wurtzite-phase Al₀.₆₇Sc₀.₃₃N (0001) layer between two grounded Ti-terminated TiN (111) contacts, 8 cation planes thick, ordered alloy with zigzag chains of the rarer cation, rock-salt TiN strained to fit the film, abrupt single-domain model, with 1 N removed and 1 O added for each outermost cation at its top interface, polarized away from the top interface | LDA on r²SCAN+rVV10 geometries (remark: not checked against measurements; the electrode is strained by up to 5.6%) | top-interface n-type SBH change from its stoichiometric value 0.26 eV